Computed values

Within DFT (r2SCAN), niobium copper carbide (Nb$_3$Cu$_3$C) (Fd$\bar{3}$m) is found to have a σ$_{abs}$/V for a small spherical nanoparticle in water at λ = 400–700 nm of 14 μm²/μm³ and a σ$_{abs}$/V for a small spherical nanoparticle in water at λ = 700–1350 nm of 4.9 μm²/μm³.
the W-Fe-Ru compound WFeRu$_2$ (P4/mmm) was studied in DFT (r2SCAN), where its σ$_{abs}$/V for a small spherical nanoparticle in water at λ = 400–700 nm equals 7.2 μm²/μm³ and its σ$_{abs}$/V for a small spherical nanoparticle in water at λ = 700–1350 nm equals 2.8 μm²/μm³.